Simulation summary

N on O's site near the interface of monoclinic HfO2(001) on amorphous SiO2 (0.5 Å deep, m-HfO2 side of interface 2, 2×Hf + 1×Si coordinated site) was studied in TASK (remark: one site in one model; the same calculation in HSE06 missed its lab check), where its E(0/-1) − E_v, m-HfO2 equals 1.52 eV.